Calculated properties

O interstitial near the amorphous HfO₂/amorphous In₂O₃ interface (d = 0.0 Å from interface 1 (a-HfO₂ side), Hf_1O_2 neighbour shell at q = +2, Hf_2In_1 at q = -2) was studied in HISS (remark: one site in one model; shallow levels aren't counted), where its equilibrium trap charge state with EF at Ev of a-In₂O₃ equals 2 e and its stable charge state with the Fermi level at the conduction band minimum of a-In₂O₃ equals -2 e.